First-principles data

When the reactant complex of the gas-phase reaction Ru(EtCp)(dmpd) + Si(OH)(NH2)3 → Ru(OSi(NH2)3)(dmpd) + EtCpH (singlet; second reactant: a molecular model of a silanol on nitride; surface modeled: silicon nitride; EtCpH: 1-ethylcyclopentadiene, dmpd: 2,4-dimethylpentadienyl) is calculated with ωB97X-D3(BJ), the Ru-C bond length (bond that breaks during the reaction) is 2.17 Å, the Mayer bond order of the Ru–C bond broken in the reaction is 2.28, the H-O bond length (bond that breaks during the reaction) is 0.97 Å, the Mayer bond order of the H–O bond broken in the reaction is 0.86, the Ru-O internuclear distance for the bond formed in going from reactants to products is 3.57 Å and the Mayer bond order of the Ru–O bond formed in the reaction is 0.00.

When the gas-phase protolysis Ru(C2H5)Cp(CO)2 + H2O2 → Ru(OOH)Cp(CO)2 + C2H6 is calculated with ωB97X-D3(BJ), the d(Ru-C) for the reacting bond of reactant 1 is 2.13 Å, the MBO(Ru–C) for the reacting bond in the first reactant is 0.91, the q_Hirshfeld(Ru) in the first reactant is 0.33 e, the second reactant's reacting H–O bond length is 0.97 Å and the Mayer bond order of the reacting H-O bond in the second reactant is 0.98.

We ran ωB97X-D3(BJ) on the gas-phase ligand exchange Ru(C2H5)Cp(CO)2 + AlH3 → RuHCp(CO)2 + AlH2(C2H5) and found that its d(Ru-C) for the reacting bond of reactant 1 is 2.13 Å, its MBO(Ru–C) for the reacting bond in the first reactant is 0.91, its q_Hirshfeld(Ru) in the first reactant is 0.33 e, its second reactant's reacting Al–H bond length is 1.59 Å, its Mayer bond order of the reacting Al-H bond in the second reactant is 0.95 and its Hirshfeld (stockholder) charge of aluminum in the second reactant is 0.49 e.

When the product complex of the gas-phase protolysis Ru(C2H5)Cp(CO)2 + N2H4 → Ru(NH2NH)(C2H5)(CO)2 + CpH (S = 0) is calculated with ωB97X-D3(BJ), the Ru-C bond length (bond that breaks during the reaction) is 2.52 Å, the Mayer bond order of the Ru–C bond broken in the reaction is 0.60, the H-N bond length (bond that breaks during the reaction) is 2.54 Å, the Mayer bond order of the H–N bond broken in the reaction is 0.00, the Ru-N internuclear distance for the bond formed in going from reactants to products is 2.05 Å and the Mayer bond order of the Ru–N bond formed in the reaction is 1.15.

We ran ωB97X-D3(BJ) on the gas-phase reaction RuCp2 + SiH(OSiH3)3 → RuHCp + Si(OSiH3)3(cyclo[CHCHCHCHCH]) (second reactant: a molecular model of a hydride; surface modeled: silica) and found that its d(Ru-C) for the reacting bond of reactant 1 is 2.17 Å, its MBO(Ru–C) for the reacting bond in the first reactant is 2.44, its q_Hirshfeld(Ru) in the first reactant is 0.30 e, its second reactant's reacting Si–H bond length is 1.47 Å, its Mayer bond order of the reacting Si-H bond in the second reactant is 0.97 and its Hirshfeld partial charge on Si at the reaction site of the second reactant is 0.56 e.

When the transition state of the gas-phase silylation Ru(EtCp)2 + SiH4 → Ru(EtCp)(SiH3) + EtCpH (singlet path, step 1 of 2; EtCpH: 1-ethylcyclopentadiene) is calculated with ωB97X-D3(BJ), the Ru-C bond length (bond that breaks during the reaction) is 2.15 Å, the Mayer bond order of the Ru–C bond broken in the reaction is 1.69, the H-Si bond length (bond that breaks during the reaction) is 1.52 Å, the Mayer bond order of the H–Si bond broken in the reaction is 0.75, the Ru-Si internuclear distance for the bond formed in going from reactants to products is 2.90 Å and the Mayer bond order of the Ru–Si bond formed in the reaction is 0.26.

We ran ωB97X-D3(BJ) on an intermediate of the gas-phase ligand exchange Ru(CH3)Cp(CO)2 + AlH3 → RuH(CH3)(CO)2 + AlH2Cp (singlet, with both the reactant and the product bonds) and found that its Ru-C bond length (bond that breaks during the reaction) is 2.55 Å, its Mayer bond order of the Ru–C bond broken in the reaction is 0.51, its Al-H bond length (bond that breaks during the reaction) is 1.78 Å, its Mayer bond order of the Al–H bond broken in the reaction is 0.48, its Ru-H internuclear distance for the bond formed in going from reactants to products is 1.74 Å and its Mayer bond order of the Ru–H bond formed in the reaction is 0.44.

When gaseous RuCp2 is calculated with PBE0-D3(BJ), the r(Ru–C) between the central atom and the ligand is 2.172 Å, the IAO atomic charge at the Ru centre is 0.58 e and the Bader atomic charge at the Ru centre is 0.61 e.